DFT results

Formula  System  Method  Remark  Change on doping in the vacuum-level step (polarization's positive face minus polarization's negative face) [eV]
a free-standing (001) film of 6 cation layers cut from polar orthorhombic (Pca21) ZrO2  polar axis c, 1×2 cell, with 2 × (OH⁻ added on the positive face and H⁺ added on the negative face), doped with 2 N for O and 1 O vacancy per 53 Å² cell, dopants in the middle layers  LDA on r²SCAN+rVV10 geometries  not checked against measurements; the doped film is only metastable; sensitive to the arrangement of H; its sign can depend on which middle layer the dopants took  0.14
unsupported (001) nanosheet comprising 6 cationic layers of orthorhombic Pca21-HfO2  polar axis along c, 1×2 supercell (52 Å²) with 2 OH⁻ adsorbed on the positive surface and 2 H⁺ on the negative surface, 2 Lu substituting for Hf and 1 oxygen vacancy, dopants in the outermost cation layer of the positive polar surface  r²SCAN on r²SCAN+rVV10 geometries  not checked against measurements; includes a lasting rearrangement of the host; sensitive to the arrangement of H  -0.10